First-principles data

When Pb2PoSe in P4/mmm is calculated with r2SCAN+rVV10, the formation enthalpy is -0.44 eV atom⁻¹.
When hexagonal YNi₃B₂ in P6/mmm, No. 191 (spin polarization neglected) is calculated with r²SCAN, the formation enthalpy is -0.46 eV atom⁻¹.